When Mo2Ca3O7 [No. 36] is calculated with harmonic phonons in HSE06 (with PBEsol+U's Born charges), the root-mean-square displacement of O along one axis at 298 K by HSE06 is 0.083 Å and the mean frequency of O's phonons by HSE06 is 409 cm⁻¹.
When Ca2V2O7 (calcium pyrovanadate) [No. 2] is calculated with harmonic phonons in HSE06 (as a correction to r2SCAN's), the root-mean-square displacement of O along one axis at 298 K by HSE06 is 0.100 Å and the mean frequency of O's phonons by HSE06 is 438 cm⁻¹.